Simulation summary

## β-PbF2(111), reaction Pb* + 2 F* + HNMe2(g) → Pb vacancy + PbF(NMe2)(g) + HF(g) at a top Pb atom (originally bonded to 7 F), 1.35 nm² cell
rev-vdW-DF2//r2SCAN+rVV10 results
remark: r2SCAN+rVV10 missed its lab check on which materials etch; may include a rearrangement of the surface; the vacancy's form may be peculiar to r2SCAN+rVV10
energy of the overall reaction per atom removed: 3.96 eV

## fluorinated anatase TiO2(101) at 10.3 F/nm², reaction Ti* + 4 F* + 4 HCOOH(g) → Ti vacancy + Ti(HCOO)4(g) + 4 HF(g) at a top Ti atom (originally bonded to 4 O and 2 F), surface unit cell of 1.16 nm²
RPBE//r2SCAN+rVV10 results
remark: r2SCAN+rVV10 missed its lab check on which materials etch
energy of the overall reaction per atom removed: 3.77 eV

## Cl-terminated m-HfO2(-111) (9.2 Cl nm⁻²), reaction Hf* + 4 Cl* + 4 CH3SH(g) → Hf vacancy + Hf(SCH3)4(g) + 4 HCl(g) at a top Hf atom (originally bonded to 4 O and 3 Cl), surface unit cell of 1.31 nm²
ωB97M-V//r2SCAN+rVV10 results
remark: r2SCAN+rVV10 missed its lab check on which materials etch; includes the strain of a crowded layer; may include a rearrangement of the surface
energy of the overall reaction per atom removed: 4.72 eV

## β-ZrF4(100) with one ZrF4 adunit, reaction Zr* + 4 F* + CH3COOH(g) → ZrF3(CH3COO)(g) + HF(g) at the added Zr atom (originally bonded to 6 F), surface unit cell of 1.54 nm²
HSE06-D3(BJ)//r2SCAN+rVV10 results
remark: r2SCAN+rVV10 missed its lab check on which materials etch
energy of the overall reaction per atom removed: 1.75 eV

## fluorinated (-111) facet of m-ZrO2 carrying 18.0 F per square nanometre, reaction Zr* + 4 F* + 3 iPrOH(g) → Zr vacancy + ZrF(OiPr)3(g) + 3 HF(g) at a top Zr atom (originally bonded to 6 F; already out on the surface, 6.4 Å from its lattice site), reconstructed surface, 1.33 nm² cell
ωB97M-V//r2SCAN+rVV10 results
remark: r2SCAN+rVV10 missed its lab check on which materials etch; the surface has many rebuilt forms, and lower ones may exist; the surface is metastable, as it has a lower form
energy of the overall reaction per atom removed: 3.70 eV

## MnCl2(10-14), reaction Mn* + 2 Cl* + 2 SMe2(g) → Mn vacancy + MnCl2(SMe2)2(g) at a top Mn atom (originally bonded to 5 Cl), 1.58 nm² cell
RPBE//r2SCAN+rVV10 results
remark: not checked against measurements
energy of the overall reaction per atom removed: 0.01 eV

## amorphous HfOF2 (a-HfOF2), reaction Hf* + 4 F* + 4 Sn(acac)2(g) → Hf vacancy + Hf(acac)4(g) + 4 SnF(acac)(g) at a top Hf atom (originally bonded to 6 F), surface unit cell of 1.39 nm²
r2SCAN+rVV10 results
remark: this method missed its lab check on which materials etch; one site of one small amorphous model
energy of the overall reaction per atom removed: 1.99 eV

## SnF4(001), reaction Sn* + 4 F* + 2 H(Me2amd)(g) → Sn vacancy + SnF2(Me2amd)2(g) + 2 HF(g) (Me2amd = N,N'-dimethylacetamidinate) at a top Sn atom (originally bonded to 6 F), surface unit cell of 1.65 nm²
r2SCAN+rVV10 results
remark: this method missed its lab check on which materials etch
energy of the overall reaction per atom removed: 3.81 eV